Simulation summary

InGaZnO₄ (amorphous, quench rate = 270 K/ps), In atom (neighbours O at 2.10, 2.11, 2.12 and 2.27 Å; nearest metal In at 2.92 Å; 1.49 Å from the defect) at an O vacancy (charge +1; the missing O was bonded to 3 In and 1 Ga; nearest metals In at 1.5 Å, In at 2.1 Å, In at 2.4 Å, Ga at 2.8 Å and In at 3.6 Å)
functional: HSE06 on r²SCAN geometries
remark: not checked against measurements; a learned potential made the glass; this method's Ga and In couplings were 30 to 70% too small in two measured radicals; the isotropic part lacks core polarization; this form is never the stable one in HSE06
¹¹⁵In hyperfine tensor average (Axx + Ayy + Azz)/3: 1176 MHz
¹¹⁵In hyperfine interaction along the principal axis of weakest coupling: 1141 MHz
principal ¹¹⁵In hyperfine coupling constant of intermediate magnitude: 1150 MHz
A_max(¹¹⁵In) (hyperfine principal value of largest magnitude): 1238 MHz